formula  space group  system  theory  result
TiZr2NbSi8  Pmm2, #25  -  DFT (r2SCAN)  density of states N(E) averaged over approximately EF ± 0.4 eV 0.318 states/eV per atom
SnSSe  -  2D sheet  DFT-LDA  WF 5.96 eV
NiAs-type MgTe  P6_3/mmc, #194  biaxially strained by -1% in the (10-10) plane  BLYP  electron band mass 0.27 mₑ
Sc2ZrGeO7  Cmc2_1, #36  -  SevenNet-l3i5+D3(BJ) (machine-learned potential)  atomic volume 11.9 Å³ per atom
In2PAs  P-4m2, #115  biaxially strained by +1.2% in the (001) plane  DFT (PBEsol)  atomic volume 27.1 Å³ per atom
PbZnS2  P-6m2, #187  -  rev-vdW-DF2  hole conductivity effective mass (directional harmonic mean) 1.361 mₑ
PbSnSSe  R3m, #160  biaxially strained by +1.6% in the (0001) plane  PET-MAD-S 1.6 (machine-learned potential)  strain energy 2.780 meV per atom; avg. in-plane stress (+ = tension) 1.037 GPa
GeSi7  R3m, #160  biaxially strained by +1.6% in the (0001) plane  revTPSS  electron band mass 0.27 mₑ